[r²SCAN+rVV10] Tb5Ag2Sb (I4/mcm), (001) surface: E_vac − E_F = 3.6 eV
[HSE06] ReGa23B8N32 (No. 1): volume per atom = 10 A^3/atom